r2SCAN+rVV10 run on TaNbCrRu intermetallic [P4mm] (remark: doubtful: it includes the strain energy of another functional's geometry) finished: ΔHf = -0.22 eV atom⁻¹
PET-MAD-S 1.6 (machine-learned potential) run on MgYAuGa intermetallic [F-43m] finished: ΔHf = -0.66 eV atom⁻¹
GGA-PBEsol run on CaBiTe3 (calcium bismuth telluride) [C2/m] finished: ΔHf = -0.58 eV atom⁻¹
r²SCAN run on TiCu2Al intermetallic [P4/mmm] finished: ΔHf = -0.19 eV atom⁻¹
HSE run on RbLi2Bi intermetallic [R-3m] (remark: doubtful: it includes the strain energy of another functional's geometry) finished: ΔHf = -0.57 eV atom⁻¹
GGA-PBEsol run on Ca3HgZn2Te6 (calcium mercury zinc telluride) [P3m1] finished: ΔHf = -0.76 eV atom⁻¹
LAK run on scheelite LuNbO4 [I41/a] (remark: doubtful: it includes the strain energy of another functional's geometry) finished: ΔHf = -3.55 eV atom⁻¹
HSE run on HfZrPtS6 (hafnium zirconium platinum sulfide) [P3m1] (remark: doubtful: it includes the strain energy of another functional's geometry) finished: ΔHf = -1.29 eV atom⁻¹
r²SCAN run on CdHfN2 (cadmium hafnium nitride) [I-42d] finished: ΔHf = -0.93 eV atom⁻¹
HSE run on Mo2Si3C5 [R3m] finished: ΔHf = 0.23 eV atom⁻¹
HSE run on PtSi2 (platinum silicide) [Fm-3m] finished: ΔHf = -0.51 eV atom⁻¹
GGA-PBEsol run on GeNb3C3Sn [R3m] finished: ΔHf = 0.41 eV atom⁻¹